Simulation summary

DFT-PBEsol gives HfZr$_2$SnO$_8$ (Amm2) a unit-cell parameter a of 3.557 angstrom, a b of 7.193 angstrom, a c of 10.47 angstrom, a mass density of 7.533 g/cm³, a mean distance to the closest neighbouring atom of 2.049 angstrom and a smallest first-neighbour distance of tin of 2.041 angstrom. optB88-vdW gives MgZnO$_2$ (I4$_1$/amd) a volume of 9.8 Å³ per atom.